Simulation summary

r2SCAN meta-GGA run on SrZnCl4(001) slab (I4_1/a), 7.1 Å slab finished: theoretical direct band gap = 5.282 eV
HSE06 hybrid DFT run on strontium nitride hydride (Sr2NH) (R-3m) finished: theoretical direct band gap = 2.775 eV
HSEsol run on potassium monouranate (K2UO4) (I4/mmm), (001) face, 6.6 Å slab finished: theoretical direct band gap = 4.161 eV
PBEsol+D3(BJ) run on ordered Cs0.5K0.5CdSb (P-3m1) (remark: doubtful: the gap is so narrow that the bands may be crossed or inverted) finished: theoretical direct band gap = 0.016 eV
HSE06@PBE run on In3GaSe2S2 (Pm), sheet, 1 layer finished: theoretical direct band gap = 2.501 eV
DFT (PBEsol) run on MgHgBeS3(11-20) slab (P3m1), 5.8 Å slab finished: theoretical direct band gap = 2.118 eV
PBE0@PBE run on caesium hexafluoroplatinate(IV) (Cs2PtF6) (Fm-3m) finished: theoretical direct band gap = 5.678 eV
HISS run on ordered Cd0.2Hg0.8Te(100) slab (Imm2), 9.2 Å slab (remark: doubtful: the cells may differ in a second way, such as a distortion that only some of them made, so their differences needn't come from the stated change) finished: theoretical direct band gap = 1.668 eV [experimental value: bulk Cd0.2Hg0.8Te (alloy, F-43m): band gap = 0.16 eV (298 K, optical absorption)]
r²SCAN+D3(BJ)-ATM run on K2HgTe2 (C2/m), (010) surface, 10.6 Å film finished: theoretical direct band gap = 2.126 eV
r2SCAN meta-GGA run on YTlGeBr6, slab cut parallel to the (11-20) plane, thickness: approx. 14 Å, indexing: ordered cell, substitution: Cl for outermost Br finished: theoretical direct band gap = 3.737 eV
HSE06 hybrid DFT run on orthorhombic plumbous chloride(001) slab, 19.9 Å slab finished: theoretical direct band gap = 3.886 eV [experimental value: bulk PbCl2 (orthorhombic, Pnma): band gap = 4.88 eV (298 K)]
HSE06 hybrid DFT run on Sr4BiTe2Br(100) slab (I4/mmm), 9.9 Å slab finished: theoretical direct band gap = 1.681 eV
MS-PBEl run on WC-type ZrSe(11-20) slab (P-6m2), 15.9 Å slab (remark: doubtful: the gap is so narrow that the bands may be crossed or inverted) finished: theoretical direct band gap = 0.186 eV
r²SCAN+SOC run on Ag2GeSTe2 (Cmc2_1) finished: theoretical direct band gap = 0.458 eV
r²SCAN+rVV10 run on Sr2HfBiO6 (P21/c), (010) surface, 11.9 Å film finished: theoretical direct band gap = 2.032 eV
HSE12 run on Zn2OS (I-42d) finished: theoretical direct band gap = 2.884 eV, hole effective mass (harmonic mean over directions) = 0.677 m_e